Computed values

| Formula | Space group | System | Theory | Remark | Result |
|---|---|---|---|---|---|
| non-crystalline InGaZnO4 | - | Ga atom (with a share of the trapped electrons; neighbours O at 1.86, 1.90 and 1.94 Å; nearest metal Ga at 2.46 Å; 5.19 Å from the defect) at an O vacancy holding one H (charge -1; as H on metal; the missing O was bonded to 2 In and 2 Zn; nearest metals In at 2.0 Å, Zn at 2.0 Å, In at 2.5 Å, Zn at 2.8 Å and Ga at 3.6 Å) | HSE06 ΔSCF on r²SCAN geometries | not checked against measurements; a learned potential made the glass; it may ionize in a larger cell; metals trap two of the electrons, and in HSE06 such forms are almost never as stable as charge +1; without the cell's charged background, about 0.2 eV higher per unit of positive charge | ΔE_B(Ga 2p) with respect to the pristine-film Ga average -0.92 eV |
| β-gallia | C2/m, monoclinic | Sn-O pair (Sn_{Ga}–O_{i}), charge -1, on the O site with 3 Ga at 1.84 to 1.94 Å and the Ga site with 6 O at 1.94 to 2.07 Å, atom: Ga with 5 O at 1.86 to 1.96 Å, 2.0 Å from the defect | r²SCAN ΔSCF | such values missed their lab check, which had only other elements | Ga 2p core-level shift relative to the same site in the perfect crystal -0.68 eV; Ga 2p core-level shift with respect to the site-averaged pristine bulk value -0.64 eV; initial-state Ga 2p binding-energy shift with respect to the corresponding site in the pristine crystal -0.66 eV; final-state contribution to the Ga 2p core-level shift relative to the same site in the perfect crystal -0.02 eV |
| wurtzite gallium(III) nitride | P6_3mc, hexagonal | P-F pair (P_{N}–F_{i}), charge -1, atom: Ga with 3 N at 1.94 Å and 1 P at 2.15 Å, 2.2 Å from the defect | PBEsol ΔSCF on r²SCAN geometries | such values missed their lab check, which had only other elements | Ga 2p XPS chemical shift relative to the defect-free host -0.54 eV |